Calculated properties

We ran r2SCAN on HSE06 geometries on the Zr–O complex (Zr_Si–O_i) in low quartz (silica) (charge +2, spin 1, about C1 symmetry, nucleus: O with 2 Si at 1.61 to 1.62 Å, 2.57 Å from the atom with the most spin) and found that its quadrupole coupling eQVzz/h of ¹⁷O is -5.14 MHz and its net spin on the atom (in its Voronoi cell) is 0.017 electrons.